First-principles data

| Formula | System | Theory | Remark | Surface work function prior to functionalisation [eV] |
|---|---|---|---|---|
| clean Rh(111) | ordered monolayer of the sulfonic acid C6H6O3S (R-SO3H → RSO3* + ½ H2, R = phenyl), grafting density 3.22 molecules/nm², 1 per simulation cell | optB88-vdW on rev-vdW-DF2 geometries | not checked against measurements; noisy by about 0.05 eV | 5.47 |
| bare Ir(111) | ordered monolayer of the phosphonic acid C18H39O3P (R-PO(OH)2 → RPO3* + H2, R = octadecyl), 3.93 molecules per nm², 1 per cell | r2SCAN+rVV10 on rev-vdW-DF2 geometries | not checked against measurements | 5.64 |
| bare β-Mo<sub>2</sub>N(001) | ordered monolayer of the carboxylic acid C7H6O2 (R-COOH → RCOO* + ½ H2, R = phenyl), grafting density 3.69 molecules/nm², 2 per simulation cell | optB88-vdW on rev-vdW-DF2 geometries | not checked against measurements; r2SCAN+rVV10's magnetism here may be an artefact; noisy by about 0.05 eV | 4.15 |
| clean Ni(111) | ordered monolayer of the phosphonic acid C7H9O3P (R-PO(OH)2 → RPO3H* + ½ H2, R = benzyl), grafting density 3.85 molecules/nm², 2 per simulation cell | optB88-vdW on rev-vdW-DF2 geometries | not checked against measurements; noisy by about 0.05 eV | 5.39 |
| clean Al(111) | ordered monolayer of the phosphonic acid C12H24F3O3P (R-PO(OH)2 → RPO3H* + ½ H2, R = 12,12,12-trifluorododecyl), grafting density 4.15 molecules/nm², 2 per simulation cell | r2SCAN+rVV10 on rev-vdW-DF2 geometries | not checked against measurements | 4.15 |
| clean Pt(111) | ordered monolayer of the amine C8H19N (R-NH2 → RNH2*, R = octyl), grafting density 5 molecules/nm², 1 per simulation cell | optB88-vdW on rev-vdW-DF2 geometries | not checked against measurements; noisy by about 0.05 eV | 5.99 |
| pristine (110) face of RuO<sub>2</sub> | ordered monolayer of the carboxylic acid C19H38O2 (R-COOH → RCOO* + H*, R = octadecyl, H* on a surface anion), grafting density 2.55 molecules/nm², 1 per simulation cell | rev-vdW-DF2 | not checked against measurements; r2SCAN+rVV10's magnetism here may be an artefact | 5.67 |
| clean Ag(111) | ordered monolayer of the carboxylic acid C12H22O2 (R-COOH → RCOO* + ½ H2, R = undec-10-enyl), grafting density 3.97 molecules/nm², 2 per simulation cell | optB88-vdW on rev-vdW-DF2 geometries | not checked against measurements; noisy by about 0.05 eV | 4.81 |
| bare Nb(110) | ordered monolayer of the carboxylic acid C13H26O2 (R-COOH → RCOO* + ½ H2, R = dodecyl), 4.34 molecules per nm², 1 per cell | r2SCAN+rVV10 on rev-vdW-DF2 geometries | not checked against measurements | 4.67 |
| bare ZrN(100) | ordered monolayer of the phosphonic acid C12H27O3P (R-PO(OH)2 → RPO3H* + ½ H2, R = dodecyl), 4.77 molecules per nm², 1 per cell | optB88-vdW on rev-vdW-DF2 geometries | not checked against measurements; noisy by about 0.05 eV | 2.71 |
| pristine (110) face of RuAl | ordered monolayer of the thiol C6HF5S (R-SH → RS* + ½ H2, R = pentafluorophenyl), grafting density 2.66 molecules/nm², 1 per simulation cell | BEEF-vdW on rev-vdW-DF2 geometries | not checked against measurements; r2SCAN+rVV10's magnetism here may be an artefact | 4.91 |
| bare θ-TaN(0001), ending in Ta | ordered monolayer of the phosphonic acid C8H19O3P (R-PO(OH)2 → RPO3H* + ½ H2, R = octyl), grafting density 4.48 molecules/nm², 1 per simulation cell | BEEF-vdW on rev-vdW-DF2 geometries | not checked against measurements | 5.26 |
| clean Mo(110) | ordered monolayer of the carboxylic acid C8H8O2 (R-COOH → RCOO* + ½ H2, R = benzyl), grafting density 3.58 molecules/nm², 1 per simulation cell | r2SCAN+rVV10 on rev-vdW-DF2 geometries | not checked against measurements | 4.76 |
| clean Cu(110) | ordered monolayer of the amine C10H6F17N (R-NH2 → RNH2*, R = 1H,1H,2H,2H-perfluorodecyl), grafting density 3.72 molecules/nm², 2 per simulation cell | r2SCAN+rVV10 on rev-vdW-DF2 geometries | not checked against measurements | 4.56 |
| pristine (100) face of TiN | ordered monolayer of the amine C10H6F17N (R-NH2 → RNH2*, R = 1H,1H,2H,2H-perfluorodecyl), grafting density 2.8 molecules/nm², 1 per simulation cell | optB88-vdW on rev-vdW-DF2 geometries | not checked against measurements; noisy by about 0.05 eV | 3.19 |
| bare Ta(110) | ordered monolayer of the thiol C11H25NS (R-SH → RS* + ½ H2, R = 11-aminoundecyl), 4.35 molecules per nm², 1 per cell | optB88-vdW on rev-vdW-DF2 geometries | not checked against measurements; noisy by about 0.05 eV | 4.99 |